Q: What does DFT-r2SCAN give for an O atom (bonded to 1 In and 2 Ga; 3.87 Å from the defect) at interstitial H (charge -1; as a hydroxyl; nearest metals Zn at 2.5 Å, In at 2.7 Å, In at 2.7 Å, Zn at 3.1 Å and In at 3.3 Å) in a-InGaZnO$_{4}$ at a low density of 5.24 g/cm³ (remark: not checked against measurements; a learned potential made the glass; it may ionize in a larger cell; metals trap two of the electrons, and in HSE06 such forms are almost never as stable as charge +1; includes a lasting rearrangement of the glass; without the cell's charged background, about 0.2 eV higher per unit of positive charge; with the core hole its sign may differ)?
A: The O 1s BE shift (initial state only) vs. mean O BE of the defect-free film is 0.56 eV and the initial-state O 1s core-level binding energy shift relative to the same atom in the defect-free structure is 0.02 eV.